| compound | symmetry | theory | remark | ΔE_mix vs. Fm-3m MgO and Fm-3m CdO [meV/atom] |
|---|---|---|---|---|
| MgCdO2 | P4/mmm | MACE-MPA-0 (machine-learned potential) | - | 135.3 |
| cubic Cd3MgO4 | Pm-3m, cubic | revTPSS | doubtful: it includes the strain energy of another functional's geometry | 93.01 |